First-principles data

At the r²SCAN level, intermetallic Mg6PdIn2 (P-62m, no. 189) shows an imaginary part of the interband dielectric function at 0.5 eV of 111, an imaginary part of the interband dielectric function at 0.75 eV of 84, an imaginary part of the interband dielectric function at 1 eV of 53, an imaginary part of the interband dielectric function at 1.25 eV of 29, an imaginary part of the interband dielectric function at 1.5 eV of 39 and an imaginary part of the interband dielectric function at 2 eV of 20.
According to r²SCAN, intermetallic Ba2Pt4AuIn3 (P-4m2, no. 115) has an imaginary part of the interband dielectric function at 0.5 eV of 64, an imaginary part of the interband dielectric function at 0.75 eV of 35, an imaginary part of the interband dielectric function at 1 eV of 32, an imaginary part of the interband dielectric function at 1.25 eV of 22, an imaginary part of the interband dielectric function at 1.5 eV of 19 and an imaginary part of the interband dielectric function at 2 eV of 11.